Simulation summary

Crystal, Symmetry, Case, Functional, Remark, ΔE_sub [eV]
AlO₆Sc₃, #36, "Cl_O (site 2 of 4), 1 in 24", SOGGA11, doubtful: it includes the strain energy of another functional's geometry, 5.18